Within WC, a (001)-oriented MnP-type NiSi surface [No. 62] (8.4 Å thick film) is found to have a density of states within about 0.2 eV of the Fermi level of 0.471 states/eV per atom.